crystal & space group & functional & remark & ΔE$_{mix}$ vs. Pm$\bar{3}$m K$_3$AuO and Pm$\bar{3}$m Rb$_3$AuO [meV per atom] \\
\hline
Rb$_2$KAuO & P4/mmm, #123 & PBEsol & doubtful: the cell and its end members may not have kept one structure & 0.556 \\